Simulation summary

crystal	symmetry	system	method	remark	result
2H-tungsten diselenide	-	point defect V_{W}, Δμ at the growth limit of lowest defect ΔH_f	r²SCAN+rVV10 with HSE06 band edges	-	defect formation energy at mid-gap 3.43 eV
(100)-oriented L10 VPt surface	-	terminated by a half layer of Pt, with V beneath	r²SCAN	-	outward relaxation of surface Pt atoms relative to the slab center -0.05 angstrom
aluminum vanadium oxide (AlV3O9)	C2/c	point defect H_{i}	HSE	-	transition level ε(1+/0) measured from the VBM 2.48 eV; donor ionization energy (1+/0) 1.41 eV
CuPt-ordered In0.5Ga0.5P	-	point defect Ga_{In}, Δμ at the growth limit of lowest defect ΔH_f	r²SCAN with HSE06 band edges	Its formation energy is below zero at every Fermi level, so either the crystal takes up this defect in bulk, or a competing phase that would limit it isn't listed	formation energy at the VBM for charge state 0 -0.11 eV
Li8TaNb7O24	R3	Ta vacancy	HSE	further charges may be stable	transition level ε(3+/0) measured from the VBM 1.50 eV; transition level ε(3+/0) measured down from the CBM 3.63 eV; transition level ε(0/5-) measured from the VBM 2.47 eV; transition level ε(0/5-) measured down from the CBM 2.66 eV
Ca3SeS2	P-3m1	Ca vacancy, site 1a at 0 0 0	r²SCAN with HSE06 band edges	-	E_ZPL (electron capture, initial charge -1) 2.42 eV
Mg-Ir-Zn-Ga compound MgIr4ZnGa2	P4/mmm	(100)-oriented surface, Ir2ZnGa-terminated, with MgIr2Ga beneath	r²SCAN	-	WF 5.0 eV
calcium phosphide (Ca5P8)	C2/m	(131)-oriented surface, P-terminated, with P and Ca5P4 beneath	r²SCAN	-	surface energy γ 0.7 J m-2
In2O3 (indium(III) oxide)	-	interstitial Sb (Sb_{i}) diffusion, bixbyite, q=+3	RPA+ on HSE06's orbitals	In r2SCAN a form with the displaced host atom further from the guest, or the host further rearranged, lies up to 0.4 eV below the lowest compact form; this method missed its lab check	E_m (3D) 1.33 eV
(001)-oriented F1 Mo1 O4 Tb1 surface	P2_1/c	O-terminated, with F (out of OF), O (out of OF) and Mo beneath, from the bulk band edges	r²SCAN	4f levels left out	E_vac − E_CBM 4.8 eV
rutile titania	-	point defect V_{Ti}	HSE	sensitive to the host's soft mode	total magnetisation (charge state -4) 0 μB
strontium bismuth oxide (Sr2Bi2O5)	P2_1/m	point defect N_{O}, 2e position (0.52, 0.25, 0.75), grown under conditions most conducive to this defect	r²SCAN with HSE06 band edges	-	defect formation energy at mid-gap 2.95 eV